formula, space group, system, method, maximum PM-phase persistent d-shell moment [μB], maximum equal-time d-shell moment [μB]
Ti3InAl2, P4/mmm, "vanadium substitutional on titanium (next to 8 Al and 4 Ti), 1 out of 12", PBEsol+DMFT, 0.534, 1.979
Co5Ni2, C2/m, "(001) surface, 10.8 Å film", PBEsol+DMFT, 1.713, 1.907
Hf2Fe3Sn, P63/mmc, "(10-10) surface, 4.4 Å film", PBEsol+DMFT, 2.150, 2.446
Fe5B2Si, I4/mcm, -, PBEsol+DMFT, 1.142, 2.027